* zinc-blende GaAs (F-43m), calcium dopant on a gallium site: r²SCAN with HSE06 band edges (remark: a lower state may be missing; this method missed its lab check) lowest stable charge -1 e
* diamond-cubic Ge (Fd-3m), substitutional iridium impurity: DD-RSH-CAM (remark: a further charge may be stable; this method missed its lab check) lowest stable charge -1 e
* C (Fd-3m), Mo on C's site: HSE06 hybrid DFT lowest stable charge -1 e
* YAl3N4 (Cm), arsenic dopant on a nitrogen site, an ordered alloy, on the 2a site with 4 Al neighbours at a mean 2.02 Å: DD-RSH-CAM (remark: a lower state may be missing; a further charge may be stable) lowest stable charge 0.00 e
* beta-Ga2O3, iridium dopant on a gallium site, on the 4i site with 6 O neighbours at a mean 2.00 Å: DD-RSH-CAM lowest stable charge 0.00 e
* zinc-blende ZnSe (F-43m), carbon interstitial: HSE06 hybrid DFT (remark: a lower state may be missing; this method missed its lab check) lowest stable charge -1 e
* tungstenite (WS2) (P63/mmc), iron dopant on a tungsten site: HSE06 hybrid DFT (remark: a charge may not be stable; this method missed its lab check) lowest stable charge -4 e
* ferroelectric LiNbO3, tantalum dopant on a niobium site: DD-RSH-CAM (remark: a further charge may be stable) lowest stable charge 0.00 e
* ZnInGaO4 (R3m), sodium dopant on a zinc site: DD-RSH-CAM (remark: a lower state may be missing; a further charge may be stable; this method missed its lab check) lowest stable charge -1 e
* sinoite (Si2ON2), vanadium dopant on a silicon site: DD-RSH-CAM (remark: the carriers may be the host's own; a charge may not be stable; this method missed its lab check) lowest stable charge -2 e
* Ta3N5 (Cmcm), B on N's site, on the 4c site with 4 Ta neighbours at a mean 2.14 Å: HSE06 hybrid DFT (remark: a charge may not be stable; a further charge may be stable) lowest stable charge -2 e
* orthorhombic GeSe, nitrogen interstitial: r²SCAN+rVV10 with HSE06 band edges (remark: a charge may not be stable; a lower state may be missing; a further charge may be stable) lowest stable charge -3 e
* tetragonal BaTiO3 (P4mm), Sb on Ti's site: HSE06 hybrid DFT (remark: the perfect host is probably unstable at 0 K; a charge may not be stable; this method missed its lab check) lowest stable charge -1 e
* 2H-MoS2, silver dopant on a molybdenum site: DD-RSH-CAM (remark: a charge may not be stable; a further charge may be stable) lowest stable charge -2 e
* ordered Ge0.25Si0.75 (P-4m2), platinum dopant on a germanium site, an ordered alloy: DD-RSH-CAM (remark: a charge may not be stable; this method missed its lab check) lowest stable charge -1 e
* YAG (Y3Al5O12) (Ia-3d), carbon dopant on an yttrium site: HSE06 hybrid DFT (remark: the carriers may be the host's own; a charge may not be stable; this method missed its lab check) lowest stable charge -3 e
* zinc-blende Ge0.5Si0.5, strontium dopant on a silicon site: HSE06 hybrid DFT (remark: a charge may not be stable) lowest stable charge -2 e
* zinc-blende ZnTe, silicon interstitial: HSE06 hybrid DFT (remark: a lower state may be missing; the guest may have taken a host atom's site; a further charge may be stable; this method missed its lab check) lowest stable charge -2 e
* 2H-WSe2, iron dopant on a tungsten site: r²SCAN+rVV10 with HSE06 band edges (remark: a further charge may be stable; a charge may not be stable; this method missed its lab check) lowest stable charge -3 e
* zinc-blende BP (F-43m), Ni on B's site: HSE06 hybrid DFT (remark: a charge may not be stable; this method missed its lab check) lowest stable charge -2 e
* LiNbO3-type LiTaO3, zinc interstitial: DD-RSH-CAM (remark: a lower state may be missing; a further charge may be stable; this method missed its lab check) lowest stable charge 0.00 e
* ordered Sc0.125Al0.875N (Cm), phosphorus dopant on an aluminum site, an ordered alloy, on the 2a site with 4 N neighbours at a mean 1.91 Å: DD-RSH-CAM (remark: a charge may not be stable) lowest stable charge -4 e
* hexagonal GaN, manganese interstitial: r²SCAN with HSE06 band edges (remark: a lower state may be missing) lowest stable charge 0.00 e
* α-AlF3 (R-3c), lanthanum dopant on an aluminum site: DD-RSH-CAM (remark: a further charge may be stable) lowest stable charge 0.00 e
* zinc-blende AlAs, silicon interstitial: r²SCAN with HSE06 band edges (remark: a lower state may be missing; a charge may not be stable) lowest stable charge -1 e
* HfO2 (Pca21), zirconium dopant on a hafnium site: r²SCAN with HSE06 band edges (remark: the carriers may be the host's own; a charge may not be stable; a further charge may be stable) lowest stable charge -4 e
* CdI2-type HfS2, phosphorus interstitial: DD-RSH-CAM (remark: a lower state may be missing; a further charge may be stable; this method missed its lab check) lowest stable charge -1 e
* B4C (Cm), silicon interstitial: HSE06 hybrid DFT (remark: a lower state may be missing; the guest may have taken a host atom's site; this method missed its lab check) lowest stable charge -2 e
* 3C-SiC, scandium dopant on a carbon site: DD-RSH-CAM (remark: this method missed its lab check) lowest stable charge 0.00 e
* alpha-Al2O3, molybdenum dopant on an aluminum site: r²SCAN with HSE06 band edges (remark: a charge may not be stable) lowest stable charge -3 e
* ordered In0.125Al0.875N (Cm), antimony dopant on an aluminum site, an ordered alloy, on the 2a site with 4 N neighbours at a mean 1.91 Å: r²SCAN with HSE06 band edges (remark: a charge may not be stable) lowest stable charge -1 e
* Al7BN8 (Cm), magnesium dopant on an aluminum site, an ordered alloy, on the 4b site with 4 N neighbours at a mean 1.90 Å: r²SCAN with HSE06 band edges (remark: a lower state may be missing; a further charge may be stable; this method missed its lab check) lowest stable charge -1 e